Formula; Space group; Method; Calculated band gap [eV]; experiment
LiCu3I4; Pnma; HSE06+D3; 3.18; -
magnesium orthovanadate (Mg3V2O8); Cmce; r2SCAN+rVV10; 3.73; optical gap = 3.85 eV (fundamental absorption boundary, optical absorption)